Calculated properties

PBE+D3 run on zinc blende GaSb(110) in F-43m, film 17.6 angstroms in thickness finished: electron affinity = 4.08 eV [lab value: electron affinity 4.06 eV (single crystal, (110) face, photoelectric threshold minus gap)]
HSE06@PBE run on CdI2-type MgI2, sheet, 1-layer slab finished: electron affinity = 2.39 eV
HSE03 run on 3R-WS2 in R3m, sheet, 2 layers (remark: doubtful) finished: electron affinity = 3.74 eV
rev-vdW-DF2 run on MgTiO3, (0001) film, approx. thickness 9 Å, Sn instead of the outermost Ti finished: electron affinity = 3.98 eV
PBE0@PBE run on ordered GaAs0.8Sb0.2(100) in Imm2, film 8.2 angstroms in thickness finished: electron affinity = 3.39 eV
RPBE run on In2AlAs2Sb in Imm2, (100) surface, 6.5 Å film finished: electron affinity = 4.42 eV
DFT (r2SCAN) run on ThTi2O6 in C2/m, (010) surface, 3.8 Å film finished: electron affinity = 3.44 eV
HSE06@PBE run on 3R-MoSe2 in R3m, sheet, N = 2 layers (remark: doubtful) finished: electron affinity = 3.54 eV